DFT results

monoclinic Pd₆Ag₅Sn intermetallic (P2/m), neutral tin antisite on the silver site (next to 2 Ag, 8 Pd and 2 Sn), 24-atom cell; PBEsol; DOS within ~0.4 eV of EF: 0.307 states/eV per atom
tetragonal SrCuO₂, fluorine atom occupying an oxygen lattice site, 1 in 16; AM05; DOS within ~0.4 eV of EF: 0.188 states/eV per atom
orthorhombic silver bismuth selenide (Ag₃BiSe₄) (Pmn2₁); HSE06; DOS within ~0.4 eV of EF: 0.220 states/eV per atom
triclinic vanadium zinc silicide (V₉Zn₂Si₁₆) (P1), far pair; r²SCAN; DOS within ~0.4 eV of EF: 0.427 states/eV per atom
ThSi2-type YSi₂ (I4₁/amd); optB88-vdW; DOS within ~0.4 eV of EF: 0.440 states/eV per atom
triclinic Ca₃NiGa₃ intermetallic (P1̄); PBEsol; DOS within ~0.4 eV of EF: 0.655 states/eV per atom
A15 V₃Co, tungsten atom occupying a cobalt lattice site, 1 in 8; PBEsol; DOS within ~0.4 eV of EF: 0.990 states/eV per atom
tetragonal MgRh₄In₃ intermetallic (I4/mmm), thallium atom occupying an indium lattice site (site 1 of 2), 8.33% Tl; vdW-DF-cx; DOS within ~0.4 eV of EF: 0.281 states/eV per atom
Au2Ag7Ga2 (C2/m); HSE06; DOS within ~0.4 eV of EF: 0.234 states/eV per atom
orthorhombic Co₂NiCu₅ intermetallic (Pmm2), neutral copper antisite on the cobalt site (site 2 of 2), 32-atom cell; r²SCAN+rVV10; DOS within ~0.4 eV of EF: 0.615 states/eV per atom; spin polarization ratio near the Fermi energy: -33.10 %; total spin magnetic moment of the cell: 12.65 μ_B; maximum local spin moment: 1.904 μ_B
rock-salt YS (Fm3̄m); PBEsol; DOS within ~0.4 eV of EF: 0.421 states/eV per atom
cubic HfRhNiSn intermetallic (F4̄3m), neutral hafnium antisite on the nickel site, 32-atom cell; r²SCAN; DOS within ~0.4 eV of EF: 0.633 states/eV per atom
Zr2AgIn (I4/mmm), neutral Zr-on-In antisite, 32-atom cell; HSE06; DOS within ~0.4 eV of EF: 0.818 states/eV per atom
ZrAgAl (P31m), neutral Ag vacancy (next to 6 Al and 3 Zr), 27-atom cell; HSE06; DOS within ~0.4 eV of EF: 0.396 states/eV per atom
cubic HoNi₄Au intermetallic (F4̄3m); optB88-vdW+U+SOC; DOS within ~0.4 eV of EF: 1.153 states/eV per atom; maximum local spin moment: 3.859 μ_B; largest orbital moment magnitude on any atom: 2.666 μ_B
tetragonal cobalt nickel silicide (Co₃Ni₂Si₁₀) (I4/mmm), zinc atom occupying a silicon lattice site (site 1 of 3), 10% Zn; PBEsol; DOS within ~0.4 eV of EF: 0.349 states/eV per atom
tetragonal WPtAu intermetallic (P4/nmm); r²SCAN; DOS within ~0.4 eV of EF: 0.411 states/eV per atom
Pd4Mn5PtNi4 (Amm2); r²SCAN (remark: not the ground state); DOS within ~0.4 eV of EF: 0.683 states/eV per atom; spin polarization ratio near the Fermi energy: -56.86 %; maximum local spin moment: 4.243 μ_B; energy relative to the composition-weighted average of Pd₂Pt₃Ni₂ and Pd₂Mn₃Ni₂ in their I4mm forms: -133.4 meV atom⁻¹
orthorhombic tungsten titanium carbide (WTiC₂) (Pmm2), neutral titanium antisite on the tungsten site, 32-atom cell; HSEsol; DOS within ~0.4 eV of EF: 0.476 states/eV per atom
Hf2ZrV2Se10 (C2/m); rVV10; DOS within ~0.4 eV of EF: 0.503 states/eV per atom; spin polarization ratio near the Fermi energy: 67.45 %; Hill shear modulus: 20.65 GPa; Hill Young's modulus EH: 52.35 GPa; maximum local spin moment: 1.267 μ_B; νH: 0.267
trigonal Hf₅TiC₂N₄ (P3̄m1); PBEsol; DOS within ~0.4 eV of EF: 0.260 states/eV per atom
TaAl7 (Fm-3m), neutral Al-on-Ta antisite, 64-atom cell; HSE06; DOS within ~0.4 eV of EF: 0.465 states/eV per atom
rhombohedral strontium tantalum oxide (SrTa₃O₆) (R3m); vdW-DF-cx; DOS within ~0.4 eV of EF: 0.411 states/eV per atom
YFeAl4 (Pmma); TPSS; DOS within ~0.4 eV of EF: 0.512 states/eV per atom